Calculated properties

HSE06 predicts that an Er-on-Si substitution (Er_Si) in 3C-CSi (remark: not checked against measurements) has an emission width at 300 K (electron capture at charge 0) of 0.49 eV.